Calculated properties

r2SCAN gives orthorhombic Sr5Pt2Zn5 in Cmcm a formation energy of -0.50 eV per atom. r2SCAN predicts that the O(i) defect in orthorhombic WRh5 in Cmmm has an interstitial oxygen binding energy of -0.65 eV, a volume occupied by a single inserted O atom of 10.3 Å^3 and a change in total cell magnetisation on addition of one oxygen atom of 0.00 μ_B. r2SCAN+U gives triclinic Ba8PbNi7F32 in P1 a formation energy of -3.26 eV per atom. r2SCAN predicts that orthorhombic Ti3SnO8 in Immm has a bulk modulus of 228 GPa. HSE06+MBD-FI predicts that tetragonal Nb2Te in P4/nmm (scheme: MBD-FI, parts: layers) has an interlayer binding energy (HSE06+MBD-FI) of 41.1 meV/Å^2. r2SCAN predicts that Ti3PN in Cmcm has a D_calc of 4.98 g/cm^3, an E_compound − E_competing phases of -53 meV per atom, a cohesive energy of the solid of 5.99 eV per atom and an electronic DOS g(E_F) of 0.42 per eV per atom. r2SCAN gives the rhombohedral Cd3IrO6 (21-31) surface in R-3 (remark: may be polar) a surface energy per unit area of 1.00 J/m2. r2SCAN gives tetragonal CoPt2 in I4/mmm a D_calc of 17.73 g/cm^3, an E_compound − E_competing phases of -13 meV per atom, a cohesive energy of the solid of 5.52 eV per atom and an electronic DOS g(E_F) of 0.63 per eV per atom. r2SCAN predicts that Cu16Zn7FeSn8Se24S8 in P1 has a shear modulus of elasticity of 28 GPa and a Young's modulus E of 73 GPa. r2SCAN gives Zr2ZnSb3 in P-4m2 a D_calc of 7.50 g/cm^3, an E_compound − E_competing phases of 5 meV per atom, a cohesive energy of the solid of 4.00 eV per atom and an electronic DOS g(E_F) of 0.47 per eV per atom. r2SCAN, quasi-harmonic to first order gives α-PbO2-type stannic oxide in Pbcn an average linear CTE at 300 K (r2SCAN) of 4.0 ppm/°C, a mean α_L (r²SCAN, 300–1000 K) of 5.4 ppm/°C, a r2SCAN Grüneisen parameter γ at 300 K of 0.92 and a thermal pressure coefficient αK_T at 300 K calculated with r²SCAN of 2.37 MPa/K. Experimentally, SnO2 (P42/mnm) has a Grüneisen parameter of 0.88. Experimentally, SnO2 (tetragonal, P42/mnm) has a linear thermal expansion coefficient of 4 10⁻⁶/K. r2SCAN+rVV10 predicts that Zr4BN3 in R-3m has a shear modulus of elasticity of 151 GPa and a Young's modulus E of 373 GPa. r2SCAN predicts that tetragonal CaAl4 in I4/mmm has an average energy of a set of vacancies of 0.71 eV. PBE0 predicts that monoclinic lithium metazirconate in C2/c has a formation energy of -2.85 eV per atom. Experimentally, it has a formation enthalpy of -1760.2 kJ/mol, or -3.0405 eV/atom (298.15 K). r2SCAN gives tetragonal NaAl12 in I4/mmm a computed bandgap energy of 0.00 eV. r2SCAN+U+rVV10 predicts that the tetragonal CrTiNbO6 (110) surface in P4_2nm has a surface energy per unit area of 1.35 J/m2.